First-principles data

gas-to-solid reaction forming one TaSi2(s) from TaCl5(g) and 9/2 Si2H6(g), with 5/2 SiCl2(g), 9/2 H2(g) and 9/2 SiH4(g) as by-products; CCSD(T) with measured sublimation enthalpies and rev-vdW-DF2's formation energy of the solid; enthalpy of reaction at 298 K 0.70 eV